Calculated properties

aqueous [Ga(C2O4)(OH)(H2O)3], octahedral, singlet, ligand bound by 2 carboxyl O; ligand, in any protonation state: oxalate by ωB97M-V/SMD//B3LYP-D4 with no outer waters → lowest Wiberg bond order from Ga to the ligand's carboxyl O 0.42, highest Wiberg bond order from Ga to the ligand's carboxyl O 0.43, Wiberg bond order from Ga to hydroxide 0.67, lowest Wiberg bond order from Ga to water 0.32, highest Wiberg bond order from Ga to water 0.33